crystal	case	functional	remark	d(Mo–H) [Å]	smallest bond length d(Mo–O) [Å]	largest bond length d(Mo–O) [Å]	min. Mo-Mo bond distance [Å]	longest Mo–Mo bond length [Å]
Mo(110) with half a monolayer of O adsorbed at three-fold hollows in a (2×1) pattern	surface Mo atom (bonded to H, 2 O and 10 Mo; 1.1 Å below the adsorbate-free surface's top heavy atom) beside reacted B2H6 (split into B2H5 (on Mo and O) and H (on Mo)), adsorbate coverage of 0.89 per nm²	r2SCAN+rVV10	other products may be lower	2.03	2.04	2.05	2.60	3.24